Simulation summary

When aqueous-phase [Ru(CH$_2$N$_4$)(OH)(H$_2$O)$_4$]2+ (octahedral, doublet, ligand bound by 1 ring N, protonated at ring N; ligand, in any protonation state: tetrazolate) is calculated with ωB97M-V/SMD//B3LYP-D4 with 12 explicit outer waters, the total intrinsic atomic orbital charge on the outer waters is 0.54 e.